Formula, Space group, Method, Remark, ΔHf [eV/atom]
orthorhombic Hf2NTi, Immm, MS0, doubtful: it includes the strain energy of another functional's geometry, -1.0
monoclinic As8CaNi2Pd2Sr3, Cm, DFT (LDA), doubtful: it includes the strain energy of another functional's geometry, -0.8
monoclinic Fe2Ni3Pt4, C2/m, DFT-PBEsol, -, -0.2
orthorhombic Ge3NiPt2Zr3, Imm2, TM, doubtful: it includes the strain energy of another functional's geometry, -0.9
tetragonal Ga4Rh5Ti, P4/mmm, r2SCAN+SOC, doubtful: it includes the strain energy of another functional's geometry, -0.8
tetragonal Cd4SSe2Te, I-42m, DFT-PBEsol, -, -0.5
tetragonal BGeNaO4, I-4, DFT-HSE06, -, -2.1
monoclinic BrCaI2K, P21/m, PET-MAD-S 1.6 (machine-learned potential), -, -2.0
monoclinic La6PS5, C2/m, N12, doubtful: it includes the strain energy of another functional's geometry, -2.0
trigonal AlAs3Ga4InN3, P3, PET-OMAD-S (machine-learned potential), -, -0.2
Al3Ga3N2P3As, Cm, DFT-PBEsol, -, -0.5
tetragonal Pb2Pt, I4/mcm, DFT-HSE06, doubtful: it includes the strain energy of another functional's geometry, -0.2